Within HSE06 with spin-orbit coupling where it matters, at 300 K, InCeNSe2 (#166) (carriers: electrons) is found to have an n-type DOS effective mass md* at the HSE06 level of 8.20 m_0. K4Te3S3 (010) (#1) was studied in r2SCAN+rVV10, where its E_surf equals 0.3 J m-2. AlZn2CuPd2 (#123) was studied in r2SCAN meta-GGA, where its second-highest principal plasma energy divided by the highest equals 1, its solar absorptance of a flat surface equals 21 %, its T_vis (daylight, 10 nm thick film) equals 56 %, its −ε1/ε2 at 800 nm equals 3.61, its reflectance at 800 nm equals 91 % and its reflectance contrast between polarisations at 800 nm equals 2 points. Within r2SCAN meta-GGA, Nb2Mg3O8 (#12) is found to have a formation enthalpy of -3.0 eV atom⁻¹. Within rev-vdW-DF2, BiPb2AsF4 (#156) is found to have an atomic volume of 22 Å^3/atom. Within r2SCAN+rVV10, Mg6Li8Rb5H8F17 (#38) is found to have a formation enthalpy of -2.5 eV atom⁻¹. MnFe3Co4 (Im-3m) was studied in DFT (PBEsol), where its electron-phonon resistivity at 300 K along the direction of highest conductivity equals 4.06 micro-ohm cm, its average phonon-limited current spin polarization equals 85 %, its magnitude of the average transport spin polarization (electron–phonon scattering only) equals 85 % and its max. current spin polarization P_max over all directions (e–ph scattering only) equals 85 %. HBO2 (#4) was studied in r2SCAN meta-GGA, where its bulk modulus equals 80 GPa. Within r2SCAN meta-GGA, NiMgSc2 (#216) is found to have a magnetic moment per atom of 0.0 μB/atom. Rh2ZnSe4 (#227) (temperature: 600, carriers: electrons, doping: 19) was studied in AMSET, without screening, in r2SCAN with spin-orbit coupling, where its n-type carrier mobility at 600 K computed with AMSET equals 262 cm2/V·s and its S (AMSET, ne = 10¹⁹ cm⁻³, T = 600 K) equals -428 μV/K. Al6Mn6Si5 (#139) was studied in r2SCAN+rVV10, where its atomic volume equals 12 Å^3/atom. Sr3CaHf4O12 (Pm) was studied in HSE06 with spin-orbit coupling, where its HSE06 k-linear spin-splitting coefficient at the VBM equals 0.11 eV Å, its αR (CBM, HSE06) equals 0.07 eV Å, its overall single-axis fraction of the CBM spin texture (HSE06) equals 53 %, its Eg^dir − Eg (HSE06+SOC) equals 0.00 eV, its HSE06 overall share of valence-band-edge spins along a single axis equals 92 % and its HSE06 VBM valley splitting equals 0.000 meV.